formula & symmetry & case & theory & remark & E$_{f}$ [eV per atom] \\
\hline
cubic Ga$_{3}$InSb$_{4}$ & P$\bar{4}$3m, no. 215 & - & GGA-PBEsol & - & -0.11 \\
YNbN2S & P-6m2 & - & GGA-PBE & doubtful: it includes the strain energy of another functional's geometry & -1.37 \\
orthorhombic TiZrN & Pmn2$_{1}$, no. 31 & - & DFT-LDA & - & -1.54 \\
CuInP2Se6 & P-31c & sheet, 1 layer & PET-OMat-S+D3(BJ) (machine-learned potential) & - & -0.11 \\